First-principles data

Task: estimate the DFT (PBEsol) result for the Σ49 (9-14)[11-2] symmetric tilt grain boundary in bcc W (remark: the same calculation in r2SCAN missed its lab check).
Answer: grain boundary energy 2.878 J/m²

Task: estimate the ωB97M-V/SMD//B3LYP-D4 result for H2O + GeF(OH)2(SiH3) → GeF(OH)3 + SiH4 (in water) (undissociated molecules at 1 mol/L in pure water, no explicit solvent) (remark: checked against only a few measurements).
Answer: ΔG at 25 °C -21.8 kJ mol⁻¹ and reaction energy (electronic, no ZPE or thermal corrections) -3.1 kJ mol⁻¹

Q: What does optB88-vdW//rev-vdW-DF2 give for (CH3)2NNH2 on Ru(0001) (remark: the same calculation in rev-vdW-DF2 missed its lab check)?
A: The binding energy to the surface (negative if bound) is -1.81 eV and the formation energy referenced to gas-phase CH4, NH3 and H2 is 1.57 eV.

Q: What does B2GP-PLYP-D3(BJ)//ωB97X-D3(BJ) give for the gas-phase ion-pair formation e⁻ + SnPhCl3 → SnCl3⁻ + Ph⁺ + e⁻ (remark: not checked against measurements)?
A: The thermochemical onset at 0 K is 7.41 eV.

Q: What does one-shot HSE06 on r²SCAN+rVV10 orbitals and geometries give for a free-standing (001) film of 6 cation layers cut from θ (C2/m) Al2O3 (indexed on a 11.8 × 2.9 × 5.6 Å cell, 2×1 cell, with 1 H2O taken up on each face per 34 Å² cell) (remark: not checked against measurements; sensitive to the arrangement of H; the k-mesh can miss a band edge)?
A: The ionisation potential averaged over the two faces is 7.39 eV, the χ (mean of both faces) is 1.94 eV and the calculated band-gap energy (counting any surface states) is 5.46 eV.

Q: What does TASK give for a Si dangling bond (backed by three Si, a centre of the Pb family) near the interface of interface between SiO2 and Si(110) in model 2 (1.2 Å into the Si from interface 1) (remark: one site in one model; the same calculation in HSE06 failed its lab check)?
A: The disproportionation energy U_eff for 2 D^q → D^(q+1) + D^(q−1), q = 0 is 0.97 eV.

Task: estimate the PBE0-D3(BJ) result for the gas-phase reaction Cd(OiPr)2 → Cd(OiPr) + OiPr.
Answer: interatomic distance from cadmium to the oxygen atom of the leaving ligand in the reactant 1.969 Å, cumulative Wiberg-Mayer bond order of the leaving ligand to the remaining fragment 0.48, compliance-based force constant of the bond that breaks 274 N/m, Bader charge of the leaving ligand in the reactant -0.58 e and non-ZPE-corrected dissociation energy to fragments in their unrelaxed geometries 291 kJ mol⁻¹

Task: estimate the r²SCAN + a Boltzmann size-effect model result for D022 Al3Nb (I4/mmm) ((111) top surface, current along [1-10], single crystal with fully diffuse surfaces, D022 structure) (remark: not checked against measurements; its bulk resistivity comes from a calculation that missed its lab check).
Answer: thin-film resistivity at 295 K and 5 nm thickness 103 μΩ-cm, thin-film resistivity at 295 K and 10 nm thickness 68.4 μΩ-cm and thin-film resistivity at 295 K and 20 nm thickness 48.0 μΩ-cm

Task: estimate the r²SCAN with HSE06 band edges result for an antimony-on-magnesium substitution in tetragonal magnesium difluoride (in the growth that favours it most, with chemical potentials relative to the elements of 0 eV for Sb and -4.9 eV for Mg) (remark: not checked against measurements).
Answer: defect formation energy ΔH_D,q (q = +1, E_F = E_V) -3.14 eV, defect formation energy ΔH_D,q (q = 0, E_F = E_V) 3.58 eV, defect formation energy ΔH_D,q (q = -1, E_F = E_V) 11.48 eV, defect formation energy ΔH_D,q (q = -2, E_F = E_V) 20.04 eV and formation energy (E_F = E_g/2) 1.59 eV

Task: estimate the ωB97X-D3(BJ) result for gaseous SiI(NMe2)3⁻ (doublet, anion of: tris(dimethylamino)iodosilane) (remark: the ion is at best metastable).
Answer: maximum N–Si–N valence angle 108 °

Q: What does a collision-limit estimate on CCSD(T)//PBE0-D3(BJ) give for the gas-phase reaction Se(OH)2 → Se(OH) + OH (remark: not checked against measurements)?
A: The log10 of an upper bound on the high-pressure rate constant in s⁻¹ at 200 °C is -13.4, the log10 of an upper bound on the high-pressure rate constant in s⁻¹ at 300 °C is -7.9 and the log10 of an upper bound on the high-pressure rate constant in s⁻¹ at 400 °C is -4.1.

Q: What does r²SCAN with semicore states give for the 36 Zn atoms in amorphous In-Zn oxide (In:Zn = 1:1) (defect-free, quenched sample 4) (remark: such values missed their lab check; a learned potential made the glass)?
A: The overall mean magnitude of the ⁶⁷Zn NMR quadrupolar coupling C_Q is 22.4 MHz, the ⁶⁷Zn QCC C_Q (mean magnitude over the 32 atoms with oxygen coordination number 4) is 22.4 MHz and the ⁶⁷Zn QCC C_Q (mean magnitude over the 4 atoms with oxygen coordination number 5) is 21.8 MHz.

Task: estimate the rev-vdW-DF2//r²SCAN+rVV10 result for the reaction Mg* + NMe3(g) → Mg(NMe3)* at a top Mg atom (originally bonded to 5 Cl) on MgCl2(10-14) (1.56 nm² cell) (remark: not checked against measurements).
Answer: energy of reaction for ligand uptake -1.03 eV

Q: What does LAK on r²SCAN geometries give for a Zn atom (neighbours O at 1.88 and 1.89 Å; nearest metal Zn at 2.48 Å; 2.3 Å from the defect) with the most spin in its sphere at an O vacancy (charge +1; the missing O was bonded to 1 In and 3 Zn; nearest metals Zn at 1.7 Å, Zn at 2.3 Å, Zn at 2.4 Å, In at 2.6 Å and Zn at 3.3 Å) in In-Zn-O in the amorphous phase (In:Zn at. ratio 1:5) (remark: not checked against measurements; a learned potential made the glass; the isotropic part lacks core polarization; this form is never the stable one in HSE06)?
A: The Fermi contact term a_iso for ⁶⁷Zn is 337 MHz, the smallest-magnitude principal value of the ⁶⁷Zn hyperfine tensor is 325 MHz, the principal ⁶⁷Zn HFCC (middle in magnitude) is 329 MHz and the largest-magnitude principal value of the ⁶⁷Zn hyperfine tensor is 357 MHz.

Task: estimate the ωB97M-V//ωB97X-D3(BJ) result for the gas-phase ion-pair formation e⁻ + SnH2(CO) → SnH(CO)⁺ + H⁻ + e⁻ (remark: not checked against measurements).
Answer: thermochemical onset at 0 K 8.83 eV

Q: What does harmonic transition-state theory on r²SCAN+rVV10//rev-vdW-DF2 give for the H-transfer step from adsorbed CHNHC to the Ni(111) surface, CHNHC* → CNHC* + H* (remark: the same calculation in rev-vdW-DF2 missed its lab check on barriers)?
A: The log10(k_1/s⁻¹), forward step, T = 200 °C is 4.4, the log10(k_1/s⁻¹), forward step, T = 300 °C is 5.9, the log10(k_1/s⁻¹), forward step, T = 400 °C is 7.0 and the log10 of the reverse rate constant in s⁻¹ at 300 °C, per site at unit coverages is 6.7.

Task: estimate the r²SCAN+rVV10 result for 4H-SiC(0001), with one H on each top Si atom, after adsorbing 4.1 HCl per nm² (0.98 nm² cell) (remark: a rebuilt layer, which a real surface needn't reach; from a provisional projection; on the hexagonally stacked one of this polytype's two terraces).
Answer: avg. ICOHP(C–Si) before modification (intact back bonds, lifted surface C bound to 2 added H) -7.02 eV and bond-averaged ICOHP after modification between a lifted surface C bound to 2 added H and the Si neighbours to which it is still back-bonded -7.09 eV

Task: estimate the DFT (LDA) result for wurtzite-structure GaN containing 12.5 at.% lithium and 12.5 at.% tantalum relative to total cations (stress-free, one quasi-random Ga36Li6Ta6N48 cell, single domain) (remark: the same calculation in r2SCAN+rVV10 missed its lab check; the gap is narrow, which makes responses unsure).
Answer: piezoelectric tensor component d31 -1.8 pm/V and piezoelectric tensor component d15 -3.0 pm/V

Q: What does hybrid DFT (HSE06) give for oxygen-vacancy–nitrogen complex near the amorphous SiO2/amorphous InGaZnO4 interface (model no. 2) (0.5 Å into the amorphous InGaZnO4 from interface 2) (remark: one site in one model; the defect moves or rebonds away from this site; a lower structure may be missing; not checked against measurements)?
A: The energy gain on capture of a free N atom (positive if bound), Fermi level at the a-InGaZnO4 conduction band minimum is 4.89 eV.

Task: estimate the detailed balance with unit sticking on optB88-vdW//rev-vdW-DF2 result for Cl adatom on the Si-terminated (110) surface of Mo3Si (remark: the same calculation in rev-vdW-DF2 missed its lab check on binding energies).
Answer: log10 k_des (s⁻¹) at 200 °C -20.7, log10 k_des (s⁻¹) at 300 °C -14.6 and log10 k_des (s⁻¹) at 400 °C -10.3

Task: estimate the rev-vdW-DF2 result for the surface step MoF* + H* → Mo* + HF* on the Mo(110) surface (remark: the saddle is only one stage's, and another may be higher; DFT didn't follow the whole path).
Answer: d(Mo–F) at the transition state for the bond being cleaved 3.46 Å, F–H distance in the transition state, forming bond 0.97 Å, ν‡ (magnitude of the imaginary frequency, fixed slab) 68 1/cm, net charge on the adsorbate at the saddle point (Bader partitioning) -0.21 e and ZPE correction to the forward barrier 0.04 eV

Task: estimate the DFT (r2SCAN) result for an O atom (bonded to 2 Ga and 1 Zn; 3.07 Å from the defect) at interstitial H (charge -1; as H on metal; nearest metals Ga at 1.6 Å, Ga at 1.9 Å, Ga at 2.6 Å, Zn at 2.7 Å and Zn at 3.2 Å) in Ga-Zn-O in the amorphous phase (Ga:Zn at. ratio 2:1) (remark: such values missed their lab check; a learned potential made the glass; usually not the lowest form at this charge).
Answer: ¹⁷O quadrupole coupling C_Q (eQV_zz/h) 5.45 MHz and electric field gradient asymmetry parameter 0.89

Task: estimate the DFT (r2SCAN) result for an O atom (bonded to 2 In, 1 Ga and 1 Zn; 2.76 Å from the defect) at an O vacancy (charge +2; the missing O was bonded to 2 In and 2 Zn; nearest metals Zn at 2.2 Å, In at 2.4 Å, In at 2.5 Å, Zn at 2.7 Å and Ga at 3.4 Å) in amorphous In-Ga-Zn oxide (In:Ga:Zn = 3:1:1) (remark: such values missed their lab check; a learned potential made the glass).
Answer: ¹⁷O quadrupole coupling C_Q (eQV_zz/h) 2.93 MHz and electric field gradient asymmetry parameter 0.27

Q: What does ωB97M-V/C-PCM//B3LYP-D4 give for Si–Ge bond scission in SiH2(GeH3)-GeH3, a molecular model of SiGe, via acidic hydrolysis with H3O⁺ in water (3 further explicit waters, etchant at 1 mol/L, direct path with no adduct) (remark: this method missed its lab check; probably too high, as the hydronium must stay beside the bond)?
A: The G_rel of the reactant complex (RC) at 25 °C, with the infinitely separated reactants set to zero is 55.6 kJ mol⁻¹, the G(TS) − G(separated reactants) for Si–O bond making, Si–Ge bond breaking and 2 H transfers at 25 °C is 187.7 kJ mol⁻¹ and the Gibbs free energy change from the separated reactants to the product complex at 25 °C is 9.1 kJ mol⁻¹.